DFT results

compound & system & method & remark & result \\
\hline
Me2S2 adsorbed on bare Cu(111) & coverage 1.14 per nm², intact & r2SCAN+rVV10 & this method missed its lab check; at best metastable, as a reacted form is lower in r2SCAN+rVV10 & adsorption energy (negative if bound) -1.27 eV \\
Sn(iPr)(NMe2)3 adsorbed on α-cristobalite SiO2(101) with 4.9 single silanols per nm² & coverage 0.61 per nm², intact & r2SCAN+rVV10 & this method missed its lab check; at best metastable, as a reacted form is lower in r2SCAN+rVV10 & adsorption energy (negative if bound) -1.13 eV \\
Al(CH3)3/Al3Sc(111) (Al/Sc termination, acac precoverage 2.5 × 10¹⁴ cm⁻²) & 2.03 nm² cell, acac: acetylacetonate & RPBE//rev-vdW-DF2 & the same calculation in rev-vdW-DF2 missed its lab check on clean surfaces; the layer rearranges into a higher form than its reference, and a lower one may exist & adsorption energy E_ads (negative = bound) 0.35 eV \\
Co(CO)3(NO)/Si(100) adsorption system, bare p(2×2) substrate with buckled dimers & coverage 0.85 per nm², intact & HSE06-D3//r2SCAN+rVV10 & the same calculation in r2SCAN+rVV10 missed its lab check & adsorption energy (negative if bound) -2.59 eV \\